DFT results

## monoclinic Ga2Te3 (#9)
r2SCAN+rVV10 shifted to the HSE06 gap results
static refractive index n(0): 3.11
optical dielectric constant: 9.66
real part of the complex refractive index at 589 nm: 3.95
static electronic birefringence: 0.078
birefringence at 589 nm: 0.453
direct absorption edge (α = 1 μm⁻¹): 1.79 eV